At the rev-vdW-DF2//r2SCAN+rVV10 level, the reaction H(surface) + HI(g) → I(surface) + H2(g) on 4H-SiC(0001) (top Si atoms each bonded to one H) after replacing 9.2 H/nm² with I (in-plane supercell area: 0.98 nm2) (remark: r2SCAN+rVV10 missed its lab check on metals; a rebuilt layer, which a real surface needn't reach; on the hexagonally stacked one of this polytype's two terraces) shows an average ΔE of reaction over the coverage range from zero to the present coverage of 0.15 eV and an average reaction energy from 6.1 per nm² to this coverage of 1.32 eV.